DFT results

[HSE06 ΔSCF on r²SCAN+rVV10 geometries] OH-terminated m-ZrO2(-111) (4.5 bridging OH nm⁻²), surface Zr atom (bonded to 6 O; 1.8 Å below the adsorbate-free surface's top heavy atom) beside intact adsorbed Ta(NMe2)5, coverage 0.75 per nm² (remark: its lab check passed, but had no case like this; at best metastable, as a reacted form is lower; a bond of the surface opens; less sure, as electrons probably drifted into a level that the hole pulls down; less sure for a transition metal in a compound): ΔBE(Zr 3d5/2) vs. the substrate peak = 0.05 eV